DFT results

Within r2SCAN+rVV10, RhAlSe₃ in R3m, no. 160 is found to have a volume per atom of 21.9 Å³ per atom.
gamma-aluminum oxyhydroxide in Cmc2₁, no. 36 was studied in HSE06, where its calculated direct band gap equals 7.24 eV.